DFT results

| Compound | Symmetry | System | Method | Result |
|---|---|---|---|---|
| VAl5 | - | slab model of the (10-10) surface, ~13 Å thick ({11-20} of the parent hexagonal lattice), outermost Al replaced by In | DFT (PBEsol) | average nearest-neighbour interatomic distance 2.726 Å; distance between the outermost atomic planes 12.58 Å; distance from a substituted site to the nearest host atom in the film 2.856 Å |
| trigonal MgZn3S3Se | P3m1 | (11-20) slab, 9.7 Å thick film | HSE06 hybrid DFT | average nearest-neighbour interatomic distance 2.333 Å; slab thickness between the outermost nuclei 8.384 Å; shortest interatomic distance 2.249 Å |
| orthorhombic Sc2MnRh3 | Cmmm | (010) slab, 6.6 Å thick film | DFT (PBEsol) | average nearest-neighbour interatomic distance 2.613 Å; slab thickness between the outermost nuclei 4.424 Å; shortest interatomic distance 2.520 Å |
| monoclinic In2HfSiO7 | Cm | (010) slab, 13.2 Å thick film | HSE06 hybrid DFT | average nearest-neighbour interatomic distance 1.832 Å; slab thickness between the outermost nuclei 12.54 Å; shortest interatomic distance 1.607 Å |
| LaCuO3 | Ama2 | (010) surface, 6.3 Å film | HSE06 hybrid DFT | average nearest-neighbour interatomic distance 1.939 Å; slab thickness between the outermost nuclei 4.195 Å; shortest interatomic distance 1.788 Å |
| orthorhombic Pt5In | Cmmm | (010) slab, 17.9 Å thick film | r2SCAN meta-GGA | average nearest-neighbour interatomic distance 2.777 Å; slab thickness between the outermost nuclei 15.87 Å; shortest interatomic distance 2.759 Å |
| tetragonal HfZrCoSi2 | I-4m2 | (100) slab, 5.7 Å thick film | DFT (PBEsol) | average nearest-neighbour interatomic distance 2.485 Å; slab thickness between the outermost nuclei 4.618 Å; shortest interatomic distance 2.328 Å |
| CaO2 | Pna21 | (100) surface, 10.5 Å film | HSE06 hybrid DFT | average nearest-neighbour interatomic distance 1.751 Å; slab thickness between the outermost nuclei 8.771 Å; shortest interatomic distance 1.452 Å |